PET-OMAD-S (machine-learned potential) predicts that a sheet of BiSbTe<sub>3</sub> (remark: without LO-TO splitting) has an ω<sub>max</sub>(Γ) of 171 cm⁻¹. r²SCAN gives tetragonal ThGeO<sub>4</sub> (No. 141) (-2% axial strain in the [100] direction) (remark: without LO-TO splitting) an ω<sub>max</sub>(Γ) of 842 cm⁻¹.